{"formula": "Ba3Sb2", "sg": "P-3m1", "case": "at 600 K", "xc": "r2SCAN+rVV10", "third-order force as a percentage of the second-order force for classical thermal displacements": 28, "percentage contribution of four-phonon processes to the scattering of heat-carrying phonons": 20, "tunnelling contribution as a percentage of thermal conductivity": 18}
{"formula": "Ag2W2O7", "sg": "P-1", "case": "at 300 K", "xc": "DFT (r2SCAN)", "third-order force as a percentage of the second-order force for classical thermal displacements": 15, "percentage contribution of four-phonon processes to the scattering of heat-carrying phonons": 19, "tunnelling contribution as a percentage of thermal conductivity": 28}
{"formula": "Sr4AlTaO8", "sg": "Cmmm", "case": "at 300 K", "xc": "DFT (r2SCAN)", "third-order force as a percentage of the second-order force for classical thermal displacements": 14, "percentage contribution of four-phonon processes to the scattering of heat-carrying phonons": 10, "tunnelling contribution as a percentage of thermal conductivity": 8}
{"formula": "tetragonal AlCrMoO6", "sg": "P42nm", "case": "temperature: 300 K", "xc": "r2SCAN+U", "third-order force as a percentage of the second-order force for classical thermal displacements": 14, "percentage contribution of four-phonon processes to the scattering of heat-carrying phonons": 3, "tunnelling contribution as a percentage of thermal conductivity": 3}
{"formula": "orthorhombic BaMn2O3", "sg": "Immm", "case": "temperature: 300 K", "xc": "r2SCAN+U", "third-order force as a percentage of the second-order force for classical thermal displacements": 20, "percentage contribution of four-phonon processes to the scattering of heat-carrying phonons": 8, "tunnelling contribution as a percentage of thermal conductivity": 7}
{"formula": "cubic Cu3CrSe4", "sg": "P-43m", "case": "temperature: 300 K", "xc": "DFT (r2SCAN)", "third-order force as a percentage of the second-order force for classical thermal displacements": 23, "percentage contribution of four-phonon processes to the scattering of heat-carrying phonons": 13, "tunnelling contribution as a percentage of thermal conductivity": 2}
{"formula": "HfNiGe", "sg": "F-43m", "case": "at 600 K", "xc": "DFT (r2SCAN)", "third-order force as a percentage of the second-order force for classical thermal displacements": 17, "percentage contribution of four-phonon processes to the scattering of heat-carrying phonons": 6, "tunnelling contribution as a percentage of thermal conductivity": 1}
{"formula": "Y2Cu2O5", "sg": "C2/m", "case": "at 300 K", "xc": "DFT (r2SCAN)", "third-order force as a percentage of the second-order force for classical thermal displacements": 17, "percentage contribution of four-phonon processes to the scattering of heat-carrying phonons": 15, "tunnelling contribution as a percentage of thermal conductivity": 19}
{"formula": "trigonal SrHfTeO6", "sg": "P-31c", "case": "temperature: 300 K", "xc": "DFT (r2SCAN)", "third-order force as a percentage of the second-order force for classical thermal displacements": 14, "percentage contribution of four-phonon processes to the scattering of heat-carrying phonons": 5, "tunnelling contribution as a percentage of thermal conductivity": 4}
{"formula": "orthorhombic Mg3Ti2O7", "sg": "Cmc21", "case": "temperature: 600 K", "xc": "DFT (r2SCAN)", "third-order force as a percentage of the second-order force for classical thermal displacements": 20, "percentage contribution of four-phonon processes to the scattering of heat-carrying phonons": 18, "tunnelling contribution as a percentage of thermal conductivity": 54}
{"formula": "monoclinic DyTiO3Cl", "sg": "C2/m", "case": "temperature: 600 K", "xc": "DFT (r2SCAN)", "third-order force as a percentage of the second-order force for classical thermal displacements": 21, "percentage contribution of four-phonon processes to the scattering of heat-carrying phonons": 12, "tunnelling contribution as a percentage of thermal conductivity": 26}
{"formula": "hexagonal ordered W0.875Mo0.125Se2", "sg": "P-6m2", "case": "temperature: 300 K", "xc": "r2SCAN+rVV10", "third-order force as a percentage of the second-order force for classical thermal displacements": 12, "percentage contribution of four-phonon processes to the scattering of heat-carrying phonons": 2}
{"formula": "monoclinic Mg3PtO2(BO3)2", "sg": "C2/m", "case": "temperature: 300 K", "xc": "DFT (r2SCAN)", "third-order force as a percentage of the second-order force for classical thermal displacements": 12, "percentage contribution of four-phonon processes to the scattering of heat-carrying phonons": 5, "tunnelling contribution as a percentage of thermal conductivity": 1}
{"formula": "tetragonal NbAs", "sg": "I41md", "case": "temperature: 600 K", "xc": "DFT (r2SCAN)", "third-order force as a percentage of the second-order force for classical thermal displacements": 18, "percentage contribution of four-phonon processes to the scattering of heat-carrying phonons": 14, "tunnelling contribution as a percentage of thermal conductivity": 1}
{"formula": "Ba2LuInSe5", "sg": "Cmc21", "case": "at 600 K", "xc": "r2SCAN+rVV10", "third-order force as a percentage of the second-order force for classical thermal displacements": 30, "percentage contribution of four-phonon processes to the scattering of heat-carrying phonons": 12, "tunnelling contribution as a percentage of thermal conductivity": 17}
{"formula": "orthorhombic BaSrZnP2", "sg": "Cmc21", "case": "temperature: 300 K", "xc": "r2SCAN+rVV10", "third-order force as a percentage of the second-order force for classical thermal displacements": 18, "percentage contribution of four-phonon processes to the scattering of heat-carrying phonons": 13, "tunnelling contribution as a percentage of thermal conductivity": 9}
{"formula": "orthorhombic Rb2CuVS4", "sg": "Fddd", "case": "temperature: 600 K", "xc": "r2SCAN+rVV10", "third-order force as a percentage of the second-order force for classical thermal displacements": 28, "percentage contribution of four-phonon processes to the scattering of heat-carrying phonons": 23, "tunnelling contribution as a percentage of thermal conductivity": 26}
{"formula": "GeSiSe3", "sg": "P-31m", "case": "at 600 K", "xc": "r2SCAN+rVV10", "third-order force as a percentage of the second-order force for classical thermal displacements": 25, "percentage contribution of four-phonon processes to the scattering of heat-carrying phonons": 12, "tunnelling contribution as a percentage of thermal conductivity": 15}
{"formula": "orthorhombic Ba2HgS3", "sg": "Pnma", "case": "temperature: 300 K", "xc": "r2SCAN+rVV10", "third-order force as a percentage of the second-order force for classical thermal displacements": 24, "percentage contribution of four-phonon processes to the scattering of heat-carrying phonons": 7, "tunnelling contribution as a percentage of thermal conductivity": 11}
{"formula": "orthorhombic Na2NiO2", "sg": "Cmc21", "case": "temperature: 300 K", "xc": "r2SCAN+U", "third-order force as a percentage of the second-order force for classical thermal displacements": 19, "percentage contribution of four-phonon processes to the scattering of heat-carrying phonons": 14, "tunnelling contribution as a percentage of thermal conductivity": 4}
{"formula": "tetragonal HoAsO4", "sg": "I41/amd", "case": "temperature: 300 K", "xc": "DFT (r2SCAN)", "third-order force as a percentage of the second-order force for classical thermal displacements": 14, "percentage contribution of four-phonon processes to the scattering of heat-carrying phonons": 5, "tunnelling contribution as a percentage of thermal conductivity": 3}
{"formula": "Rh2O3(II)-type Al2O3", "case": "temperature: 300 K", "xc": "DFT (r2SCAN)", "third-order force as a percentage of the second-order force for classical thermal displacements": 10, "percentage contribution of four-phonon processes to the scattering of heat-carrying phonons": 3, "tunnelling contribution as a percentage of thermal conductivity": 4}
{"formula": "farringtonite Mg3(PO4)2", "sg": "P21/c", "case": "at 600 K", "xc": "DFT (r2SCAN)", "third-order force as a percentage of the second-order force for classical thermal displacements": 18, "percentage contribution of four-phonon processes to the scattering of heat-carrying phonons": 14, "tunnelling contribution as a percentage of thermal conductivity": 17}
{"formula": "monoclinic La2Ta2O7F2", "sg": "C2/m", "case": "temperature: 300 K", "xc": "DFT (r2SCAN)", "third-order force as a percentage of the second-order force for classical thermal displacements": 14, "percentage contribution of four-phonon processes to the scattering of heat-carrying phonons": 6, "tunnelling contribution as a percentage of thermal conductivity": 8}
{"formula": "rhombohedral YScSe3", "sg": "R3", "case": "temperature: 300 K", "xc": "r2SCAN+rVV10", "third-order force as a percentage of the second-order force for classical thermal displacements": 18, "percentage contribution of four-phonon processes to the scattering of heat-carrying phonons": 4, "tunnelling contribution as a percentage of thermal conductivity": 5}
{"formula": "monoclinic BaCoTeO6", "sg": "C2", "case": "temperature: 300 K", "xc": "r2SCAN+U", "third-order force as a percentage of the second-order force for classical thermal displacements": 15, "percentage contribution of four-phonon processes to the scattering of heat-carrying phonons": 5, "tunnelling contribution as a percentage of thermal conductivity": 3}
{"formula": "monoclinic CaB6O10", "sg": "P21/c", "case": "temperature: 300 K", "xc": "DFT (r2SCAN)", "third-order force as a percentage of the second-order force for classical thermal displacements": 12, "percentage contribution of four-phonon processes to the scattering of heat-carrying phonons": 17, "tunnelling contribution as a percentage of thermal conductivity": 30}
{"formula": "orthorhombic ZnMnAlS4", "sg": "Imma", "case": "temperature: 300 K", "xc": "DFT (r2SCAN)", "third-order force as a percentage of the second-order force for classical thermal displacements": 19, "percentage contribution of four-phonon processes to the scattering of heat-carrying phonons": 5, "tunnelling contribution as a percentage of thermal conductivity": 5}
{"formula": "trigonal La6NiGe2S14", "sg": "P3", "case": "temperature: 600 K", "xc": "DFT (r2SCAN)", "third-order force as a percentage of the second-order force for classical thermal displacements": 24, "percentage contribution of four-phonon processes to the scattering of heat-carrying phonons": 7, "tunnelling contribution as a percentage of thermal conductivity": 28}
{"formula": "orthorhombic YMoN3", "sg": "Ama2", "case": "temperature: 600 K", "xc": "DFT (r2SCAN)", "third-order force as a percentage of the second-order force for classical thermal displacements": 18, "percentage contribution of four-phonon processes to the scattering of heat-carrying phonons": 9, "tunnelling contribution as a percentage of thermal conductivity": 15}
{"formula": "hexagonal LaSF", "sg": "P63/mmc", "case": "temperature: 300 K", "xc": "DFT (r2SCAN)", "third-order force as a percentage of the second-order force for classical thermal displacements": 15, "percentage contribution of four-phonon processes to the scattering of heat-carrying phonons": 6, "tunnelling contribution as a percentage of thermal conductivity": 4}
{"formula": "rhombohedral Y2CBr2", "sg": "R-3m", "case": "temperature: 600 K", "xc": "r2SCAN+rVV10", "third-order force as a percentage of the second-order force for classical thermal displacements": 24, "percentage contribution of four-phonon processes to the scattering of heat-carrying phonons": 10, "tunnelling contribution as a percentage of thermal conductivity": 5}